First-principles data

Ca5LaCu16Al7 (I4mm)
functional: BEEF-vdW
calculated E_g: 0.00 eV

Bi2O2S (Pnnm)
functional: r2SCAN
calculated E_g: 1.23 eV

Sc3Nb2Si3 (P63/mcm)
functional: r2SCAN
crystallographic density D_x: 4.69 g/cc
signed distance to the hull of all other phases (positive above): 6 meV/atom
energy of cohesion: 5.64 eV atom⁻¹
N(E_F): 0.53 per eV per atom

Cs2CaMgCl6 (Fm-3m)
functional: r2SCAN+rVV10
crystallographic density D_x: 3.22 g/cc
signed distance to the hull of all other phases (positive above): -2 meV/atom
energy of cohesion: 3.87 eV atom⁻¹

Ni(NO3)2 (P21/c)
functional: r2SCAN+U+rVV10
modulus of rigidity: 31 GPa
Young's modulus (Y): 76 GPa

BaSrAl2Ge2N6 (Pc)
functional: HSE06
calculated minimum direct energy gap: 4.16 eV
calculated E_gap with SO coupling: 4.13 eV
crystallographic density D_x: 5.26 g/cc
signed distance to the hull of all other phases (positive above): 16 meV/atom

AlAsI4Br2 (P-1)
functional: HSE06
calculated minimum direct energy gap: 2.77 eV
calculated E_gap with SO coupling: 2.60 eV

PbGe24Si11O72 (P1)
functional: r2SCAN
V/N: 15.1 Å³/atom

Ca4Cd5O8(OH)F (P-3m1)
functional: HSE06+D3
formation energy from the elements: -2.05 eV atom⁻¹

ScVO3 (111) surface (Ibca)
functional: r2SCAN
surface formation energy: 1.11 J/m^2

Li2(NH3)2Te (P-3m1)
functional: vdW-DF3-opt2
V/N: 14.4 Å³/atom

Cu2O (Pn-3m)
functional: r2SCAN+rVV10
calculated E_g: 0.81 eV
experimental value: band gap = 2.1 eV (298 K)

KZnP (P63/mmc), gap: HSE06, wavelength: 589, thickness: 500
functional: r2SCAN+rVV10 with independent particles and HSE06's gap, where absorption reaches 1 per μm
absorption onset (α = 1 μm⁻¹): 1.81 eV

Sr5LaV2O7N3 (P-1)
functional: r2SCAN
formation energy from the elements: -2.59 eV atom⁻¹

TaMo2Ga2B4 (001) surface (P42/mmc)
functional: r2SCAN
workfunction: 3.97 eV

Fe4Co3Si (21-31) surface (R-3m)
functional: r2SCAN
surface formation energy: 2.73 J/m^2